formula	system	functional	remark	result
AlN (aluminum nitride)	complex formed by a substitutional Si impurity at the Al site and a substitutional Ti impurity at the Al site, charge +1, spin 1/2, about C1 symmetry, nucleus: Al with 4 N at 1.86 to 1.95 Å, 3.15 Å from the atom with the most spin	DD-PBE0 on HSE06 geometries	the isotropic part lacks core polarization	²⁷Al Fermi contact coupling A$_{iso}$ 8.67 MHz; ²⁷Al dipolar hyperfine coupling b (A$_∥$ = a$_{iso}$ + 2b) 0.94 MHz
Co(iPr-amd)2 adsorbed on Co/Si-terminated CoSi(100) precovered with 1.9 N(CH3)2 per nm²	1.56 nm² cell, iPr-amd: N,N'-diisopropylacetamidinate	RPBE//rev-vdW-DF2	the same calculation in rev-vdW-DF2 missed its lab check on clean surfaces; close to its periodic image, so may depend on the cell's size; may be bound too weakly, as this method favours another spin	adsorption energy, with more negative values meaning stronger binding 2.26 eV; change in adsorption energy relative to the clean surface (positive = weaker binding) 2.51 eV
Si3≡C• dangling bond near the Al$_2$O$_3$/4H-SiC(0001) interface	0.9 Å into the 4H-SiC from interface 2, the C face, (000-1), of 4H-SiC against Al2O3, total charge 0, reaction: C-H + H′2 → C-H′ + HH′	r²SCAN + transition-state theory with a kT/h prefactor	one path at one site in one model; the same calculation in HSE06 missed its lab check	log10 of the zero-point-energy-corrected forward reaction frequency in Hz (s⁻¹) at 125 °C -4.6; log10 of the zero-point-energy-corrected forward reaction frequency in Hz (s⁻¹) at 400 °C 2.8; zero-point-corrected log10 of the reverse reaction rate in s⁻¹ at 125 °C -4.5; zero-point-corrected log10 of the reverse reaction rate in s⁻¹ at 400 °C 2.8
amorphous indium zinc oxide with an atomic In:Zn ratio of 2:1	In atom (bonded to 6 O; 3.08 Å from the defect) at an O vacancy holding one H (charge -1; as H on metal; the missing O was bonded to 3 In; nearest metals In at 1.9 Å, In at 2.0 Å, In at 2.7 Å, Zn at 3.0 Å and Zn at 3.1 Å)	LAK on r²SCAN geometries	such values missed their lab check, which had only other elements; a learned potential made the glass; it may ionize in a larger cell; metals trap two of the electrons, and in HSE06 such forms are almost never as stable as charge +1	¹¹⁵In NMR quadrupolar coupling parameter C_Q -223 MHz